DFT results

compound & symmetry & system & functional & remark & result \\
\hline
CaPb$_{15}$Se$_{16}$ & No. 229 & - & r²SCAN & - & cell parameter a 12.34 angstrom \\
TlCdBr3 & Pnma & (001) surface, 22.8 Å film & SG4 & doubtful: it includes the strain energy of another functional's geometry & surface formation energy 0.05 J m-2 \\